amorphous In-Ga oxide (In:Ga = 3:1), O atom (bonded to 4 In; 3.89 Å from the defect) at an O vacancy holding two H (charge 0; as two H on metals; the missing O was bonded to 2 In and 2 Ga; nearest metals Ga at 1.8 Å, In at 2.3 Å, Ga at 2.5 Å, In at 2.6 Å and Ga at 3.5 Å)
functional: DFT-r2SCAN
remark: such values missed their lab check; a learned potential made the glass
¹⁷O quadrupole coupling constant (C_Q): -1.90 MHz
quadrupole asymmetry parameter η: 0.51